Calculated properties

Formula	System	Theory	Remark	Unit cell dimension a [Å]	b-axis length [Å]	z_max − z_min of the atomic positions [Å]	Relative change in area per atom [%]
MnCoNiSe3	phosphorus dopant on a selenium site (P_Se) (next to 2 Mn and 3 Ni) in a sheet, sublattice concentration 1/18	r2SCAN meta-GGA	doubtful: the cells may be in different spin or electronic states, so their differences needn't come from the stated change	3.637	10.50	3.402	1.956